Q: What does HISS give for missing O atom near the interface of amorphous Al₂O₃ with amorphous InGaZnO₄ (a-Al₂O₃ side, 4.3 Å from interface 1, site with 4 Al nearest neighbors) (remark: one site in one model; one charge is only metastable; includes a wider rearrangement of the stack; a lower structure may be missing; the same calculation in HSE06 missed its lab check)?
A: The E(+2/+1) − E_V, with E_V of amorphous InGaZnO₄ is 4.68 eV and the E(+2/0) − E_V, with E_V of amorphous InGaZnO₄ is 4.72 eV.

Q: What does HSE06 give for near-interface N_O with added F in a-SiO₂/a-InGaZnO₄ (model 2) (6.4 Å from interface 1 on the amorphous InGaZnO₄ side) (remark: one site in one model; a metastable level; the glass itself may hold the carrier; includes a wider rearrangement of the stack; this method missed its lab check)?
A: The E(+1/0) − E_V, with E_V of amorphous InGaZnO₄ is 2.01 eV.